Simulation summary

Compound & Space group & System & Theory & Result \\
\hline
FePtNi$_4$ & No. 12 & - & PBEsol+DMFT & largest lasting moment of a d shell in the paramagnet 2.586 μB; largest instantaneous moment of a d shell 2.802 μB \\
BeRuSi & No. 107 & - & PBEsol+DMFT & largest lasting moment of a d shell in the paramagnet 0.000 μB; largest instantaneous moment of a d shell 1.358 μB \\
Na$_2$MnSiSe$_4$ & No. 81 & +0.5% (100) biaxial strain & PBEsol+DMFT & largest lasting moment of a d shell in the paramagnet 4.757 μB; largest instantaneous moment of a d shell 4.783 μB \\
NbV$_2$As & No. 63 & - & PBEsol+DMFT & largest lasting moment of a d shell in the paramagnet 0.210 μB; largest instantaneous moment of a d shell 1.884 μB; mass enhancement of the quasiparticles 1.274 \\